{"formula": "gas-phase ligand exchange Ru(acac)2(CO)2 + BH3 → RuH(acac)(CO)2 + BH2OC(CH3)(CHC(CH3)(O))", "case": "acac: acetylacetonate", "xc": "ωB97X-D3(BJ)", "Ru–H internuclear separation for the new bond in the first-listed product [Å]": 1.54, "first-product Mayer bond order for the newly created Ru–H bond": 0.95, "partial atomic charge (Hirshfeld) on Ru in product 1 [e]": 0.36, "length of the new boron–oxygen bond in the second reaction product [Å]": 1.53, "Mayer bond order of the new B-O bond in the second product": 1.58, "net charge on B in the second product from Hirshfeld population analysis [e]": 0.06}
{"formula": "gas-phase reaction RuHCl3 + H2 → RuH2Cl2 + HCl", "xc": "ωB97X-D3(BJ)", "Ru–H internuclear separation for the new bond in the first-listed product [Å]": 1.54, "first-product Mayer bond order for the newly created Ru–H bond": 0.95, "partial atomic charge (Hirshfeld) on Ru in product 1 [e]": 0.44, "length of the new hydrogen–chlorine bond in the second reaction product [Å]": 1.28, "Mayer bond order of the new H-Cl bond in the second product": 0.99}